First-principles data

P on the O site in wurtzite BeO (6.25% P doping) was studied in r2SCAN, where its net spin moment of the cell equals 1 μB and its largest spin moment on one atom equals 0.310 μB.